Computed values

We ran r2SCAN+rVV10 on a free-standing Hf0.5Zr0.5O2 slab (parent phase: polar orthorhombic Pca21, orientation: (111), cation layers: 5) (polar axis along c, alternating Hf and Zr planes, 1 OH⁻ adsorbed on the positive surface and 1 H⁺ on the negative surface per 45 Å² cell) (remark: not checked against measurements) and found that its average cation–OH bond length for 2-fold coordinated OH on the positive polar surface is 2.26 angstrom and its average Bader charge of OH coordinated to 2 cations on the positively polarized surface is -0.69 e. When 5-atom nickel cluster on the (110) surface of tungsten (lowest-energy 2D structure, lying flat) is calculated with r2SCAN+rVV10, the minimum Ni–Ni distance within the cluster is 2.56 angstrom, the shortest distance to a surface W atom is 2.37 angstrom, the net Bader charge of the cluster is -1.88 e, the cluster net spin magnetic moment from Hirshfeld analysis is 0.0 Bohr magnetons and the E_adh, frozen free-cluster reference (positive = bound) is 18.55 eV.